DFT results

LAK on r2SCAN geometries predicts that an O atom (bonded to 1 Ga and 2 Zn; 3.97 Å from the defect) at interstitial H (charge -1; as a hydroxyl; nearest metals Zn at 2.4 Å, Zn at 2.5 Å, Zn at 2.5 Å, Ga at 2.5 Å and Zn at 2.9 Å) in amorphous In-Ga-Zn-O (In:Ga:Zn = 1:1:2) (remark: such values missed their lab check; a learned potential made the glass; it may ionize in a larger cell; metals trap two of the electrons, and in HSE06 such forms are almost never as stable as charge +1; the sign means little, as η is near 1) has an oxygen-17 quadrupolar coupling C_Q of 3.09 MHz.
r2SCAN gives an O atom (bonded to 3 Ga; 2.16 Å from the defect) at an O vacancy holding one H (charge +1; as H on metal; the missing O was bonded to 3 Ga; nearest metals Ga at 1.8 Å, Ga at 1.8 Å, Ga at 2.0 Å, Zn at 2.9 Å and Ga at 3.0 Å) in non-crystalline Ga-Zn oxide of metal composition Ga:Zn = 5:1 (remark: such values missed their lab check; a learned potential made the glass) an oxygen-17 quadrupolar coupling C_Q of 5.03 MHz and an EFG asymmetry parameter η of 0.61.
r2SCAN predicts that an O atom (bonded to 2 Ga and 1 Zn; 3.80 Å from the defect) at interstitial H (charge +1; as a hydroxyl; nearest metals Zn at 2.5 Å, Ga at 2.6 Å, In at 2.6 Å, Ga at 2.8 Å and Ga at 2.8 Å) in amorphous In-Ga-Zn oxide (In:Ga:Zn = 1:4:1) (remark: such values missed their lab check; a learned potential made the glass; includes a lasting rearrangement of the glass) has an oxygen-17 quadrupolar coupling C_Q of 5.30 MHz and an EFG asymmetry parameter η of 0.51.
r2SCAN predicts that an O atom (bonded to 1 In, 1 Ga and 2 Zn; 3.09 Å from the defect) at an O vacancy holding one H (charge -1; as H on metal; the missing O was bonded to 1 In, 1 Ga and 2 Zn; nearest metals Ga at 1.7 Å, Zn at 1.9 Å, In at 2.1 Å, Zn at 2.2 Å and Zn at 3.4 Å) in amorphous InGaZnO4 generated with a cooling rate of 270 K/ps (remark: such values missed their lab check; a learned potential made the glass; metals trap two of the electrons, and in HSE06 such forms are almost never as stable as charge +1) has an oxygen-17 quadrupolar coupling C_Q of 3.94 MHz and an EFG asymmetry parameter η of 0.60.
LAK on r2SCAN geometries predicts that an O atom (bonded to 2 In and 1 Ga; 3.35 Å from the defect) at an O vacancy (charge +2; the missing O was bonded to 1 In and 2 Ga; nearest metals Ga at 1.9 Å, Ga at 2.3 Å, In at 2.5 Å, In at 3.0 Å and Ga at 3.2 Å) in amorphous In-Ga-Zn-O (In:Ga:Zn = 2:3:1) (remark: such values missed their lab check; a learned potential made the glass) has an oxygen-17 quadrupolar coupling C_Q of 3.69 MHz.
HSE06 on r2SCAN geometries predicts that an O atom (bonded to 3 In and 1 Zn; 2.71 Å from the defect) at an O vacancy (charge +2; the missing O was bonded to 3 In and 1 Zn; nearest metals In at 2.2 Å, In at 2.4 Å, Zn at 2.7 Å, In at 2.7 Å and Zn at 2.9 Å) in amorphous In-Ga-Zn-O (In:Ga:Zn = 3:1:1) (remark: such values missed their lab check; a learned potential made the glass) has an oxygen-17 quadrupolar coupling C_Q of 3.56 MHz.
r2SCAN with semicore states predicts that an O atom (bonded to 2 In and 1 Zn at 1.94 to 2.15 Å) in non-crystalline In-Zn oxide of metal composition In:Zn = 2:1 (melt-quench model no. 3, without defects) (remark: such values missed their lab check; a learned potential made the glass) has an oxygen-17 quadrupolar coupling C_Q of 4.04 MHz.
r2SCAN predicts that an O atom (bonded to 1 In and 2 Ga; 2.85 Å from the defect) at an O vacancy holding one H (charge -1; as H on metal; the missing O was bonded to 1 In and 3 Ga; nearest metals Ga at 1.7 Å, Ga at 1.9 Å, Ga at 2.2 Å, In at 2.5 Å and Ga at 3.4 Å) in non-crystalline In-Ga oxide of metal composition In:Ga = 1:2 (remark: such values missed their lab check; a learned potential made the glass; it may ionize in a larger cell; metals trap two of the electrons, and in HSE06 such forms are almost never as stable as charge +1) has an oxygen-17 quadrupolar coupling C_Q of 4.79 MHz and an EFG asymmetry parameter η of 0.33.
LAK on r2SCAN geometries predicts that an O atom (of a hydroxyl; neighbours Zn at 2.04 Å (which has 4 O), Zn at 2.06 Å (4 O), Zn at 2.09 Å (4 O); H at 0.977 Å; 0.98 Å from the defect) at interstitial H (charge -1; as a hydroxyl; nearest metals Zn at 2.4 Å, Zn at 2.4 Å, Zn at 2.5 Å, Zn at 2.6 Å and Zn at 2.6 Å) in amorphous In-Zn oxide (In:Zn = 1:5) (remark: such values missed their lab check; a learned potential made the glass; it may ionize in a larger cell; metals trap two of the electrons, and in HSE06 such forms are almost never as stable as charge +1; includes a lasting rearrangement of the glass) has an oxygen-17 quadrupolar coupling C_Q of -6.33 MHz and an EFG asymmetry parameter η of 0.40.
HSE06 on r2SCAN geometries gives an O atom (bonded to 2 Ga and 1 Zn; 3.18 Å from the defect) at an O vacancy holding two H (charge +2; as one H on metal and a hydroxyl; the missing O was bonded to 2 Ga and 1 Zn; nearest metals Ga at 1.8 Å, Zn at 2.2 Å, Ga at 2.9 Å, Zn at 3.1 Å and Ga at 3.2 Å) in amorphous Ga-Zn oxide (Ga:Zn = 1:1) (remark: such values missed their lab check; a learned potential made the glass) an oxygen-17 quadrupolar coupling C_Q of 5.70 MHz.
LAK on r2SCAN geometries gives an O atom (bonded to 1 In, 1 Ga and 2 Zn; 2.76 Å from the defect) at an O vacancy (charge 0; the missing O was bonded to 2 In and 1 Zn; nearest metals Zn at 1.3 Å, In at 2.1 Å, In at 2.2 Å, Ga at 2.9 Å and Ga at 3.0 Å) in amorphous In-Ga-Zn-O (In:Ga:Zn = 2:1:3) (remark: such values missed their lab check; a learned potential made the glass; the sign means little, as η is near 1) an oxygen-17 quadrupolar coupling C_Q of 4.07 MHz.
LAK on r2SCAN geometries predicts that an O atom (bonded to 1 In, 1 Ga and 1 Zn at 1.83 to 2.04 Å) in amorphous In-Ga-Zn-O (In:Ga:Zn = 3:2:1) (melt-quench model no. 5, without defects) (remark: such values missed their lab check; a learned potential made the glass) has an oxygen-17 quadrupolar coupling C_Q of 5.04 MHz.